Calculated properties

SevenNet-0+D3(BJ) (machine-learned potential) predicts that ordered Hf0.5Zr0.5S2 (P2/m) (remark: without LO-TO splitting) has a highest Γ-point phonon frequency of 339 cm^-1. LDA gives LiBaScP2 (I-4m2) a mh* (harmonic average over directions) of 0.551 m0.